Calculated properties

r2SCAN gives rhombohedral LaGaO₃ (R3̄c) (sheared by +3.6% between the [0001] and [11̄00] axes) (remark: doubtful) a m_h* (harmonic average over directions) of 1.336 m_e.
r2SCAN gives MgGaF₅ (C2/c) ((100)-plane biaxial strain: -1.2%) a m_h* (harmonic average over directions) of 3.498 m_e, a total energy per atom referenced to zero strain of 3.348 meV/atom and an average in-plane stress (tensile positive) of -3.080 GPa.